First-principles data

crystal & space group & theory & result \\
\hline
Sr3IrO6 & P21/c & harmonic phonons in HSE06 (as a correction to r2SCAN's, with PBEsol+U's Born charges) & average phonon frequency (HSE06) 299 1/cm; E$_{ZPE}$ from HSE06 phonons 55.7 meV/atom; phonon ω$_{min}$ over cell-doubling q (HSE06, < 0 if imaginary) 24 1/cm; phonon ω$_{max}$ (HSE06) 756 1/cm; HSE06 rms displacement of Sr along one axis at 0 K 0.0418 Å; HSE06 mean force constant of Sr 115 N/m \\
Zn2SnSiAs4 & I-4 & harmonic phonons in HSE06 (as a correction to r2SCAN's) & average phonon frequency (HSE06) 187 1/cm; E$_{ZPE}$ from HSE06 phonons 34.7 meV/atom; phonon ω$_{min}$ over cell-doubling q (HSE06, < 0 if imaginary) 55 1/cm; phonon ω$_{max}$ (HSE06) 401 1/cm; HSE06 rms displacement of Sn along one axis at 0 K 0.0376 Å; HSE06 mean force constant of Sn 181 N/m \\